DFT results

Calculations on the reaction O-InMe2* + H → O-InMe* + CH4 (ligand's removal by a hydrogen atom; following O-H* + InMe3 → O-InMe2* + CH4; the grafted In is bonded to one O and one OH of the surface) on α-cristobalite SiO2(101) with 4.9 single silanols per nm² (1.63 nm² cell) with transition-state theory on HSE06-D3(BJ)//r2SCAN+rVV10 with a ωB97M-V cluster correction (remark: not checked against measurements; a lower path may exist; an electron probably moves, or a bond changes, on adsorption; the surface has already gained unpaired spins; this method's largest rise lies between other states) yield a log10 of the rate constant of crossing the barrier in s⁻¹ (from the adsorbed state, 100 °C) of 11.2, a log10 of the rate constant of crossing the barrier in s⁻¹ (from the adsorbed state, 200 °C) of 11.4 and a log10 of the rate constant of crossing the barrier in s⁻¹ (from the adsorbed state, 300 °C) of 11.6.
With harmonic transition-state theory on rev-vdW-DF2, we obtain for the dissociation of adsorbed CH3CH2I into adsorbed CH3CHI and H on the Ir(111) surface precovered with 1.9 MeCp ligands per nm² (1.61 nm² cell) (remark: this method missed its lab check on clean surfaces' barriers; the barrier may be too high, as the path starts above the reactants' lowest state) a log10 of the forward rate constant in s⁻¹ (200 °C) of 2.4, a log10 of the forward rate constant in s⁻¹ (300 °C) of 4.2, a log10 of the forward rate constant in s⁻¹ (400 °C) of 5.4 and a log10 of the backward rate constant in s⁻¹ (300 °C, per site at unit coverages) of 2.5.
Calculations on a Ga atom (bonded to 4 O; 3.95 Å from the defect) (the higher in coupling of 2 such) at interstitial H (charge -1; as a hydroxyl; nearest metals Ga at 2.5 Å, In at 2.7 Å, Ga at 3.1 Å, In at 3.2 Å and Ga at 3.2 Å) in amorphous indium-gallium oxide (1:2 In:Ga) with LAK on r2SCAN geometries (remark: such values missed their lab check; a learned potential made the glass; the structure isn't a minimum in HSE06; metals trap two of the electrons, and in HSE06 such forms are almost never as stable as charge +1; includes a lasting rearrangement of the glass) yield a quadrupole coupling C_Q of ⁷¹Ga of 18.5 MHz.
Calculations on extra N atom at an interstitial site near the SiO2/Si3N4 interface (3.1 Å into the amorphous Si3N4 from interface 1, bonded to 1 N + 2 Si at charge +1, bonded to 3 Si at charge -3) with r2SCAN (remark: one site in one model; the glass itself may hold the carrier; the same calculation in HSE06 missed its lab check) yield a transition level above valence band of amorphous Si3N4 (+1/0) of 0.25 eV and a transition level above valence band of amorphous Si3N4 (0/-1) of 0.91 eV.
Calculations on a surface Hf atom (bonded to 3 O and 3 F, and to N of the adsorbate; 2.7 Å below the adsorbate-free surface's top heavy atom) beside intact adsorbed HNMe2 on amorphous HfO2 bearing 6.7 fluorine atoms per square nanometer (coverage 0.84 per nm²) with r2SCAN+rVV10 (remark: one small patch, and a learned potential made the glass; the surface is metastable, as it has a lower form; a bond of the surface opens) yield a shortest bond length Hf-O of 1.98 Å, a longest bond length Hf-O of 2.05 Å, a shortest bond length Hf-F of 2.20 Å, a longest bond length Hf-F of 2.26 Å and a bond length Hf-N (to the adsorbate) of 2.36 Å.
With rev-vdW-DF2, we obtain for the reaction Ni(EtCp)2* → Ni(EtCp)* + (EtCp)* on Ni/Si-terminated NiSi(111) precovered with 2.6 H per nm² (1.54 nm² cell) (remark: this method missed its lab check on clean surfaces' barriers; any barrier to entering the layer is left out; DFT didn't follow the whole path) an energy of the transition state relative to the gas-phase reactant of -0.39 eV.
With r2SCAN, we obtain for an In atom (bonded to 5 O and 1 H; to 5 O without the defect; 1.85 Å from the defect) at an O vacancy holding two H (charge 0; as two H on metals; the missing O was bonded to 2 In, 1 Ga and 1 Zn; nearest metals Zn at 1.7 Å, Ga at 2.0 Å, In at 2.8 Å, In at 2.8 Å and In at 3.2 Å) in amorphous In-Ga-Zn-O (In:Ga:Zn = 3:2:1) (remark: such values missed their lab check, which had only other elements; a learned potential made the glass; includes a lasting rearrangement of the glass) a quadrupole coupling C_Q of ¹¹⁵In of -213 MHz and a field-gradient asymmetry η of 0.60.
Calculations on the Y_Hf defect in HZO (HfZrO4) in Pc (net spin 2 μB at charge +1 and 1 μB at charge 0, in a metastable form at charge 0) with HSE06 + one-dimensional multiphonon theory (remark: the same atoms are lower as another defect; the host also self-traps holes; from an extrapolated curve; such values missed their lab check badly, and real capture can be far faster) yield a direct multiphonon capture cross-section at 150 K (hole capture at charge 0) of 4.5e-15 cm².